formula, space group, case, functional, remark, result
Cl₃Mg₂S₂, "C2, no. 5", -, r2SCAN, -, ΔH_f -1.55 eV per atom
TaMnB, Pnma, -, r2SCAN, -, elastic shear modulus 169 GPa; elastic modulus 412 GPa
BNZr₄, "Imma, no. 74", isolated Cu impurity, r2SCAN, -, ΔH_sol(Cu) 1.72 eV; solution energy of Cu referenced to its chemical potential at saturation 2.32 eV; volume change per Cu solute atom 6.5 Å³; ΔH_sol(saturation) − ΔH_sol(elemental reference) 0.60 eV
Ag₃LuS₆Sb₂, "R3, no. 146", (101̄4) surface plane, r2SCAN+rVV10, -, surface energy per unit area 0.49 J m⁻²
TlAgMg3Te5, P1, (10-1) surface, r2SCAN+rVV10, -, surface energy per unit area 0.47 J m⁻²
AsCu₃MoSe₃, "Pma2, no. 28", (001) surface plane, r2SCAN, -, surface energy per unit area 0.53 J m⁻²
CrNi₁₆O₃₂Si₇, "Cm, no. 8", -, r2SCAN+U, -, ΔH_f -1.98 eV per atom
BCuS₂, "I4̄2d, no. 122", -, r2SCAN+rVV10, -, ΔH_f -0.46 eV per atom
Ho₂O₁₂W₃, "R3̄c, no. 167", -, HSE06, 4f levels left out, calculated direct band gap 6.23 eV; calculated band-gap energy (incl. SOC) 6.13 eV
4H-silicon carbide, -, "bands: hse06, direction: fastest, kelvin: 300, field: 100, length: 50", ensemble Monte Carlo (on r2SCAN's valleys corrected by HSE06), -, "longitudinal electron mobility (∥ E, Monte Carlo) 1300 cm²/(V s)"
ScTaN, P4/nmm, -, HSEsol, -, theoretical density 9.85 g/cm³; ΔE vs. competing phases 55 meV per atom
BiAl2O3F3, P63cm, -, r2SCAN+D4, -, ΔE vs. competing phases 5 meV per atom
AlHHgO₅Si, "Pnma, no. 62", -, r2SCAN, -, ΔH_f -2.17 eV per atom
Be₂₁GeTe₂₈Zn₆, "R3, no. 146", (101̄0) surface plane, r2SCAN, -, surface energy per unit area 0.45 J m⁻²
LaMgSiO4F, C2/c, -, HSE06, -, calculated direct band gap 7.36 eV
AuNPd₃, "Pm3̄m, no. 221", -, r2SCAN, -, elastic shear modulus 35 GPa; elastic modulus 99 GPa
Cs₂Ge₃PtRh₂, "Cmcm, no. 63", -, PBEsol, -, total magnetic moment per atom 0.00 μB/atom
CuSc₂Si₂, "P4/mbm, no. 127", (201) surface plane, r2SCAN, -, electron work function 4.12 eV
CuKO₁₂U₂V₂, "Pc, no. 7", N-on-O substitution, "r2SCAN, against HSE06's band edges", -, "ionization energy of the deepest defect level, measured from the nearer band edge 0.64 eV; dopant acceptor ionisation energy from the valence-band edge 0.64 eV"
Fe2MnAl, I4/mmm, -, r2SCAN, -, ΔH_f -0.10 eV per atom
I₃NbTe, "P2/c, no. 13", -, r2SCAN+rVV10, -, ΔH_f -0.55 eV per atom
BaCaSiO4, P212121, -, r2SCAN, -, ΔH_f -3.28 eV per atom
LiSc3O4, I4/mmm, (105) surface, r2SCAN, -, surface energy per unit area 1.47 J m⁻²
CaK₃Mn₄O₁₆SrY₃, "P1̄, no. 2", -, r2SCAN, -, elastic shear modulus 64 GPa; elastic modulus 162 GPa